Computed values

Fe4F13 (R-3m) was studied in r2SCAN+U, where its mass density equals 3.38 g cm⁻³ and its energy above the convex hull of competing phases equals 30 meV/atom.
Experiment gives Pb3O4 (minium, P42/mbc) a density of 9.1 g/cm³ (given as specific gravity). Experiment gives Pb3O4 (tetragonal, P42/mbc) a cohesive energy of 3.3927 eV per atom (0 K). Within r2SCAN+rVV10, Pb3O4 (P-1) is found to have a mass density of 9.24 g cm⁻³ and an E_coh per atom of 4.09 eV atom⁻¹.
Ti2FeNiSb2 (P-4m2) was studied in r²SCAN, where its cell volume per atom equals 16.9 Å³/atom.
Experiment gives Na3P (Na3As type, P63/mmc) a formation enthalpy of -32 kcal/mol. Na3P (Fm-3m) was studied in HSE06, where its E_f equals -0.34 eV atom⁻¹.
Within HSE06, KZn4As3 (R-3m) is found to have a computed E_g^dir of 0.68 eV.
Fe2GeO5 (I41/amd) was studied in r²SCAN, where its E_f equals -1.63 eV atom⁻¹.
Within r²SCAN, BaCo4S4 (I4/m) is found to have a cell volume per atom of 17.1 Å³/atom.
Si4Sb (R-3m) was studied in r2SCAN+rVV10, where its mass density equals 3.35 g cm⁻³ and its E_coh per atom equals 4.35 eV atom⁻¹.